When the (100) face of ordered W<sub>0.75</sub>Mo<sub>0.25</sub> (I4/mmm, #139) (6.7 Å thin film) is calculated with HSE06 (remark: doubtful), the DOS near E<sub>F</sub> (about ±0.2 eV) is 0.551 states/eV per atom.

When GaNiSi<sub>2</sub>O<sub>6</sub> (R3, #146) is calculated with BLYP, the DOS near E<sub>F</sub> (about ±0.4 eV) is 0.308 states/eV per atom, the spin polarization P close to the Fermi level is -75.76 % and the largest local spin magnetic moment μ<sub>spin</sub> is 1.234 μB.

We ran r2SCAN+D3(BJ)-ATM on NbSe2Cl2 (P-1) and found that its harmonic mean of the directional hole effective masses is 2.404 m_0.

We ran PBEsol on a Sb-on-S substitution (SbS) in MnS (Cmc2<sub>1</sub>, #36) (1 in every 16 substituted) (remark: doubtful) and found that its total spin moment per cell is 0.283 μB and its largest local spin magnetic moment μ<sub>spin</sub> is 3.745 μB.

We ran HSE06 on a Se-on-O substitution (SeO) (5-fold site) in NiSr<sub>2</sub>PoO<sub>6</sub> (C2/m, #12) (1 in every 18 substituted) and found that its calculated maximum bandgap in the neighbourhood of the Fermi energy is 1.003 eV and its calculated occupied-unoccupied gap is 1.003 eV.

When Zn<sub>3</sub>Zr<sub>2</sub>Sc (P4/mmm, #123) is calculated with SG4, the calculated band gap is 0.00 eV.

When In substituting for Sn in MgRhCuSn (F-43m) (25% In) is calculated with optB86b-vdW (remark: doubtful), the DOS near E<sub>F</sub> (about ±0.4 eV) is 0.400 states/eV per atom.

We ran r2SCAN on a Ni-on-Rh substitution (NiRh) (site 2 of 2) in InRh<sub>3</sub> (I4/mmm, #139) (16.7% Ni substitution) and found that its DOS near E<sub>F</sub> (about ±0.4 eV) is 0.940 states/eV per atom, its spin polarization P close to the Fermi level is 4.85 %, its total spin moment per cell is 1.787 μB and its largest local spin magnetic moment μ<sub>spin</sub> is 0.615 μB.

We ran PBEsol on a Mn-on-Fe substitution (MnFe) in FePS (P2<sub>1</sub>/c, #14) (1 in every 12 substituted) (remark: doubtful: the cell isn't fully relaxed) and found that its total spin moment per cell is 1 μB and its largest local spin magnetic moment μ<sub>spin</sub> is 0.663 μB.

We ran LDA on the (10-10) face of In<sub>3</sub>RuY<sub>3</sub>Ge<sub>2</sub> (P-62m, #189) (6.3 Å thin film) and found that its work function is 3.65 eV.

We ran r2SCAN on the (100) surface of RuCo2Ni3Al6 (P2/m) (18.1 Å film) (remark: doubtful) and found that its surface energy is 2.14 J/m².

When a Pb-on-Ag substitution (PbAg) in Ag<sub>2</sub>Au<sub>4</sub>La (I4/mmm, #139) (25% Pb substitution) is calculated with HSE06, the DOS near E<sub>F</sub> (about ±0.4 eV) is 0.347 states/eV per atom.

When AlGa<sub>3</sub>Ag (P6<sub>3</sub>mc, #186) is calculated with mBEEF (remark: doubtful), the DOS near E<sub>F</sub> (about ±0.4 eV) is 0.322 states/eV per atom.

We ran HSE12 on the (0001) face of Zn<sub>3</sub>Au<sub>3</sub>Ca (P6<sub>3</sub>/m, #176) (4.2 Å thin film) and found that its ionization potential (IP) is 3.77 eV.

When Ti substituting for Zr in Zr2Ta2WC5 (C2/m) (1 in 6) is calculated with rev-vdW-DF2, the DOS near E<sub>F</sub> (about ±0.4 eV) is 0.290 states/eV per atom.

When AlAuNiZr (P-3m1, #164) is calculated with EAM (force field), the Voigt–Reuss–Hill shear modulus is 11.45 GPa, the VRH Young's modulus is 33.20 GPa, the stiffness matrix element C11 is 114.8 GPa, the stiffness matrix element C12 is 109.0 GPa, the stiffness matrix element C13 is 92.71 GPa and the stiffness matrix element C33 is 170.9 GPa.

We ran optPBE-vdW on NiIn<sub>7</sub>Se<sub>8</sub> (Cm, #8) (dopants far apart) (remark: doubtful: the moment doesn't fit the electron count, so bands are partly filled on this k-mesh) and found that its total spin moment per cell is 2.113 μB and its largest local spin magnetic moment μ<sub>spin</sub> is 0.627 μB.

When Ta<sub>2</sub>Zr<sub>13</sub>Hf<sub>9</sub>N<sub>24</sub> (P31m, #157) (middle one of the dopant pairs) is calculated with r2SCAN, the a is 5.458 angstrom, the length of lattice vector c is 21.85 angstrom and the minimum Ta–Ta separation is 5.451 angstrom.

In experiments on GaN (adamantine), the band gap is 3.4 eV (300 K). When rock-salt GaN (Fm-3m, #225) is calculated with r2SCAN-L, the calculated maximum bandgap in the neighbourhood of the Fermi energy is 0.777 eV and the calculated occupied-unoccupied gap is 0.777 eV.

We ran SevenNet-l3i5 (machine-learned potential) on HgCd<sub>2</sub>O<sub>3</sub> (R-3m, #166) and found that its enthalpy of formation is -0.79 eV atom⁻¹.

When a Te-on-Cl substitution (TeCl) in a sheet of HfS<sub>2</sub>Cl<sub>2</sub> (1 in every 12 substituted) is calculated with r2SCAN, the substitution energy is 2.94 eV.

We ran r2SCAN on a neutral Ge-on-Ti antisite in TiGe3O8 (P2/m) (48-atom cell, from the pure elements) and found that its defect formation enthalpy ΔH<sub>f</sub> is 4.71 eV.

We ran rev-vdW-DF2 on a sheet of RuInI6 (C2) (2 layers) and found that its largest local spin magnetic moment μ<sub>spin</sub> is 0.647 μB.

When a (010) film of Sc4FeGa (about 12 Å thick (on the ordered crystal's own axes), with Hf for the outermost Sc) is calculated with r2SCAN, the work function is 3.65 eV.